Computed values

[HSE06 hybrid DFT] RhNi4Al5 in P4/mmm, no. 123, (101) slab, 8.5 Å film (remark: doubtful: it includes the strain energy of another functional's geometry): surface energy = 2.39 J m-2
[HSE06 hybrid DFT] CsAuSe2S in C2/c, no. 15: cell volume per atom = 34.2 Å³ per atom
[DFT-LDA] MgScGaSe4 in P222, no. 16: enthalpy of formation = -1.01 eV/atom
[DFT-LDA] Hf2TaSi2 in P4/mbm, no. 127, (100) slab, 16.9 Å film (remark: doubtful: it includes the strain energy of another functional's geometry): surface energy = 2.99 J m-2
[DFT (PBEsol)] Sc3Pt2Al in Immm (remark: without LO-TO splitting): top zone-centre optical mode = 362 cm^-1
[SevenNet-l3i5 (machine-learned potential)] δ-Pd2Al3 in P-3m1, Zn substituting for Pd, 1 in 18: energy of substitution = 1.76 eV
[MACE-MPA-0+D3(BJ) (machine-learned potential)] tantalum phosphide in I4_1md, no. 109, bismuth substituting for phosphorus, 1 in 18: energy of substitution = 4.17 eV
[DFT (PBEsol)] Ca2PtCuAl4 in Pm, no. 6: cell volume per atom = 19.0 Å³ per atom